Crystal	Method	Remark	Zero-frequency dielectric constant
glassy GeS (atomic ratio Ge:S = 20:80)	r2SCAN	a learned potential made the glass	5.47
glassy LaHfTaOx (La:Hf:Ta = 50:28:22)	r2SCAN	a learned potential made the glass	23.0
glassy As–Sb–Te–Se (22 at.% As, 12 at.% Sb, 34 at.% Te and 32 at.% Se)	r2SCAN	a learned potential made the glass	23.3
glassy Ge–Sb–Se–S (12 at.% Ge, 26 at.% Sb, 25 at.% Se and 37 at.% S)	r2SCAN	a learned potential made the glass	14.3
amorphous Hf65Ta25Zr10 oxide	r2SCAN	a learned potential made the glass	20.1
amorphous Sn40Ga38Zn22 oxide	r2SCAN	a learned potential made the glass	13.0
glassy SiMgLaOx (Si:Mg:La = 65:28:7)	r2SCAN	a learned potential made the glass	6.38
glassy tin indium oxide (Sn0.67In0.33O1.835)	r2SCAN	a learned potential made the glass	15.5
amorphous In85Hf15 oxide	r2SCAN	a learned potential made the glass	16.6
glassy Ge–Sb–Se (28 at.% Ge, 12 at.% Sb and 60 at.% Se)	r2SCAN	a learned potential made the glass	17.2
glassy TaBaZrOx (Ta:Ba:Zr = 54:25:21)	r2SCAN	a learned potential made the glass	15.7
glassy Si-Al-O-N (cation ratio Si:Al = 78:22, N/(N+O) = 0.35)	r2SCAN	a learned potential made the glass	6.30
glassy Ge–Te–Se (44 at.% Ge, 12 at.% Te and 44 at.% Se)	r2SCAN	a learned potential made the glass	17.9
amorphous Zr48Ta42Hf10 oxide	r2SCAN	a learned potential made the glass	23.4
glassy HfSiLaOx (Hf:Si:La = 54:31:15)	r2SCAN	a learned potential made the glass	14.7
glassy Si-Ca-Mg-O-N (cation ratio Si:Ca:Mg = 50:32:18, N/(N+O) = 0.47)	r2SCAN	a learned potential made the glass	10.1
amorphous Ge49Se28S23	r2SCAN	a learned potential made the glass	17.2
glassy Zr-Sr-Si-O-N (cation ratio Zr:Sr:Si = 58:34:8, N/(N+O) = 0.12)	r2SCAN	a learned potential made the glass	17.3
glassy TaHfOx (Ta:Hf = 55:45)	r2SCAN	a learned potential made the glass	18.6
glassy HfAlSiOx (Hf:Al:Si = 43:31:26)	r2SCAN	a learned potential made the glass	10.4
glassy AlBaSiCaOx (Al:Ba:Si:Ca = 38:33:15:14)	r2SCAN	a learned potential made the glass	10.8
amorphous Ti59Zr22Hf19 oxide	r2SCAN	a learned potential made the glass	25.6
amorphous Hf62La25Zr13 oxynitride with 31% N	r2SCAN	a learned potential made the glass	23.3
glassy SiBCN (atomic ratio Si:B:C:N = 34:9:28:29, mass density 2.743 g cm⁻³)	r2SCAN	a learned potential made the glass	9.58